C2H2AgN7O4 in P212121 was studied in r²SCAN+rVV10, where its in-plane m_e* equals 7.9 m_e, its m_e* (DOS) equals 6.4 m_e, its effective conduction band density of states (300 K) equals 4.1e+20 cm⁻³, its energy distance from the lowest conduction band to the next equals 0.00 eV, its hole effective mass m_p* equals 6.7 m_e and its in-plane hole effective mass equals 4.5 m_e.
Ca₃Cu₂Zn₉ in Immm was studied in r2SCAN, where its unscreened Drude plasma energy equals 4.90 eV, its lowest unscreened intraband plasma energy over electric-field directions equals 4.44 eV, its lowest-energy plasmon equals 11.73 eV, its Q_LSP (−ε′/ε″) at 633 nm equals 1.1, its absorptance averaged over the solar spectrum in the opaque limit equals 26 % and its fraction of daylight transmitted by a 10-nm-thick film equals 30 %.
Na₃Cd₃RuO₈ in R-3m was studied in r2SCAN, where its μ_Ru equals 0.73 μB.
Within r2SCAN, LiTbO2 in Pnma is found to have a m_e* (DOS) of 1.3 m_e, an effective conduction band density of states (300 K) of 3.6e+19 cm⁻³, an energy distance from the lowest conduction band to the next of 0.00 eV, a hole effective mass m_p* of 4.0 m_e, a m*_DOS,h of 12 m_e and a VB effective density of states at 300 K of 9.9e+20 cm⁻³.
Rb3Pb2US6 in C2/m was studied in r²SCAN+rVV10, where its width of the fully spin-polarized energy window below the VBM equals 0.11 eV and its width of the fully spin-polarized energy window above the CBM equals 0.32 eV.
Within r2SCAN, YSc₅Mg₆ in Immm is found to have a heat of formation of -0.04 eV/atom.
Within r²SCAN+rVV10, C₆H₁₈MnN₄Se₃Sn in P-1 is found to have a m_e* (DOS) of 3.3 m_e, an effective conduction band density of states (300 K) of 1.5e+20 cm⁻³, a splitting between the lowest CB and the next like-spin CB of 0.12 eV, a hole effective mass m_p* of 14 m_e, a m*_DOS,h of 12 m_e and a VB effective density of states at 300 K of 1e+21 cm⁻³.
AgPSe₄ in P-1 was studied in r²SCAN+rVV10, where its electron effective mass m* equals 0.94 m_e.
HgUBr₆ in P-1 was studied in r²SCAN+U, where its m_e* (DOS) equals 11 m_e, its effective conduction band density of states (300 K) equals 9e+20 cm⁻³, its splitting between the lowest CB and the next like-spin CB equals 0.03 eV, its hole effective mass m_p* equals 21 m_e, its m*_DOS,h equals 15 m_e and its VB effective density of states at 300 K equals 1.4e+21 cm⁻³.
Mo₄N₃ in Imm2 was studied in r2SCAN, where its Fermi-level density of states equals 0.41 per eV per atom.
ScIrPtZn in F-43m was studied in r2SCAN, where its absorption cross section per particle volume (C_abs/V) for a small sphere immersed in water, 400 to 700 nm equals 21 μm²/μm³ and its absorption cross section per particle volume (C_abs/V) for a small sphere immersed in water, 700 to 1350 nm equals 3.8 μm²/μm³.
Within r2SCAN, Au₂SnS₃ in Cmc2₁ is found to have a bandgap (r2SCAN, SOC not included) of 1.41 eV.
Ba₃Ag₂Sn₇ in Cmmm was studied in r2SCAN, where its interband contribution to ε_2 at 0.5 eV equals 88, its interband contribution to ε_2 at 0.75 eV equals 61, its interband contribution to ε_2 at 1 eV equals 40, its interband contribution to ε_2 at 1.25 eV equals 28, its interband contribution to ε_2 at 1.5 eV equals 21 and its interband contribution to ε_2 at 2 eV equals 15.
Within HSE06, La₂ScGaO₆ in P2₁/c is found to have a calculated smallest direct gap of 6.15 eV and a bandgap calculated with spin–orbit coupling (SOC) of 6.15 eV.
The 237Np Mössbauer resonance in Na₃PaNp₂Te₆ in C2/m was studied in r²SCAN+rVV10, where its δ_IS (Np, rel. to NpAl₂) equals 25 mm/s.
Within r²SCAN+rVV10, YTe₂Se in Cmcm is found to have a bulk modulus K of 50 GPa.